HSE06 (partly with r²SCAN force constants) + T-matrix and Boltzmann transport predicts that an interstitial Co atom (Co$_{i}$) in zinc-blende carborundum (defect charge +1, spin moment 2 μ$_{B}$, concentration 1·10²⁰ cm⁻³, neglecting scattering by free electrons and holes) (remark: the same calculation in r2SCAN missed its lab check on dopants that give free carriers; the defect's scattering is probably a little low; leaves out scattering by the defect's spin or reorientation; may not be converged in the phonon mesh; from a small supercell, whose images affect the defect strongly) has a κ$_{lat}$ at room temperature with boundary scattering (L = 20 nm) of 29.8 W m-1 K-1, a κ$_{lat}$ at room temperature with boundary scattering (L = 100 nm) of 63.1 W m-1 K-1 and a κ$_{lat}$ at room temperature with boundary scattering (L = 1000 nm) of 101 W m-1 K-1.
r²SCAN + T-matrix and Boltzmann transport predicts that an Ag dopant on a Ge site (Ag$_{Ge}$) in zinc-blende GeSi (ordered approximant, net defect charge -1 e, e-ph scattering omitted) (remark: this method missed its lab check on dopants that give free carriers; rough, as its electronic state depends on the k-points; the real, disordered material conducts heat much less well; sensitive to a small gap between the defect's levels) has a lattice thermal conductivity (LTC) with 1 × 10^17 defects/cm^3 at room temperature of 125 W m-1 K-1, a κ$_{lat}$(300 K) at a defect concentration of 1×10¹⁸ cm⁻³ of 109 W m-1 K-1, a phonon thermal conductivity at room temperature and a defect density of 1 × 10¹⁹ cm⁻³ of 72.2 W m-1 K-1 and a lattice heat conductivity for 1 × 10²⁰ defects per cubic centimetre at room temperature of 30.6 W m-1 K-1.